Within LAK on r2SCAN geometries, an O atom (bonded to 1 In and 2 Zn at 1.84 to 2.03 Å) in amorphous InGaZnO4 (cooled at 270 K/ps) (defect-free, quenched sample 3) (remark: such values missed their lab check; a learned potential made the glass) is found to have a quadrupole coupling C_Q of ¹⁷O of 3.73 MHz.